First-principles data

When TiHfO4 (orthorhombic, Pbcn) is measured, the optical gap is 3.42 eV (film, annealed, indirect allowed transition, XPS Hf:Ti 0.38:0.62, optical absorption). DFT-PBEsol gives cubic TiHfO4 (F-43m, cubic) a computed energy gap of 4.07 eV. Experiment gives CsSnI2Br (phase not stated) an optical gap of 1.37 eV (Tauc plot). GW (G0W0 from PBE) predicts that CsSnI2Br perovskite (P4/mmm, tetragonal) has a computed energy gap of 0.64 eV.